First-principles data

[DFT-PBE] MnCdPI(11-20) surface (P3m1), 5.9 Å film (remark: doubtful: the cells may differ in a second way, such as a distortion that only some of them made, so their differences needn't come from the stated change): calculated bandgap = 0.00 eV